| crystal | case | method | remark | Bader charge of Mo (ground state) [e] | Bader charge of Mo (with the core hole, counting its charge) [e] | local spin moment of Mo (ground state) [μB] | local spin moment of Mo (with the core hole) [μB] | adsorbate's gain of Bader electrons with the core hole (which overstates the charge transfer) |
|---|---|---|---|---|---|---|---|---|
| Mo(110), with half a layer of O in threefold hollows (2×1) | Mo atom (in Cl4Mo; bonded to 4 Cl, and to 2 O of the surface) of reacted MoCl5 (split into Cl4Mo (on Mo and O) and Cl (on Mo)), coverage 0.89 per nm² | r²SCAN on r²SCAN+rVV10 geometries | other products may be lower | 1.86 | 1.60 | -1.92 | -2.55 | 1.07 |